Computed values

Compound & Symmetry & System & Method & Remark & Result \\
\hline
CsKSiH$_6$ & F-43m, #216 & (110) slab, 5.7 Å film & HISS+SOC & - & computed minimum direct band gap 3.683 eV \\
Ti5Pt4NiGe5 & Cm & neutral Ti vacancy (site 1 of 5), 45-atom cell, from the pure elements & DFT (PBEsol) & doubtful & E$_{form}$ 4.1 eV \\
AuPS$_2$ & - & sheet & MS0 & doubtful & conduction band minimum below the vacuum level 3.6 eV \\
Hf$_6$N$_2$O & P-31m, #162 & neutral nitrogen vacancy defect, 27-atom cell, from the pure elements & HSE06 hybrid DFT & doubtful: it includes the strain energy of another functional's geometry & E$_{form}$ 3.1 eV \\